Calculated properties

VASP (PBEsol with hybrid band edges) gives CuInSe2 doped to 10^18 cm⁻³ with cadmium and prepared at a growth temperature of 600 °C, a copper share of 1 and an anion share of 1 a decimal logarithm of the hole number density per cubic centimetre of 17.22, a log10(compensating charge concentration [cm^-3]) of 20.25 and a supersaturation (μ − μ_sat) of -0.642 eV.

Our DFT code (r2SCAN) gives GaSe:Mg ([Mg] = 10^18.5 cm⁻³, growth temperature 900 °C, anion share 0.7) a decimal logarithm of the hole number density per cubic centimetre of 17.67, an acceptor ionisation energy of 0.142 eV, a log10(compensating charge concentration [cm^-3]) of 17.04 and a supersaturation (μ − μ_sat) of 0.477 eV.

Our DFT code (r2SCAN) gives ZnSe, doped with 10^18.3 cm⁻³ Li, grown at 850 °C with anion share 1 a decimal logarithm of the hole number density per cubic centimetre of 18.03 and a supersaturation (μ − μ_sat) of -0.774 eV.

VASP (PBEsol with hybrid band edges) gives WS2:Nb ([Nb] = 10^20.34 cm⁻³, growth temperature 650 °C, anion share 0.85) a decimal logarithm of the hole number density per cubic centimetre of 19.58 and a supersaturation (μ − μ_sat) of -0.00964 eV.